First-principles data

Crystal & Case & Theory & Remark & Maximum recoil energy of any Si target atom [eV] & Maximum recoil energy of any F target atom [eV] \\
\hline
Si(100)-(2×1), with one F on each dimer atom & one impact of a neutral 15 eV Ar atom, incident along the normal, aimed at a point 0.1 Å from the highest atom, which is F, on a line that passes 0.11 Å from F 1.5 Å above the top and 0.60 Å from Si at the top, slab at 0 K & r2SCAN molecular dynamics & the total energy wasn't well conserved; one trajectory, not a mean & 6.08 & 6.25 \\